First-principles data

BaCaS2 (11-20) in #194, 10.4 Å slab; HSE06; ionization potential: 4.40 eV
Al2B2N3As (010) in #8, 6.6 Å slab; optB88-vdW; ionization potential: 4.61 eV
CaF2 in Fm-3m, (311) surface, 11.5 Å film; WC; ionization potential: 7.30 eV [measured: CaF2 (Fm-3m): ionisation energy 11.96 eV (printed as work function, Fermi energy plus half the gap)]
CsYMnBr6 (11-20) in #149, 10.5 Å slab; r2SCAN+rVV10; ionization potential: 6.26 eV
ZnHfN2 (11-20) in #166, 8.3 Å slab; PBEsol; ionization potential: 4.24 eV
MgCd2Hg2Te5 (010) in #44, 6.9 Å slab; PBEsol; ionization potential: 5.09 eV
SiSn in Pnnm, (010) surface, 12.7 Å film, hydrogen-capped; LAK; ionization potential: 4.66 eV
Cd2Hg2SSe3 in P3m1, (11-20) surface, 4.3 Å film; HSE06; ionization potential: 6.29 eV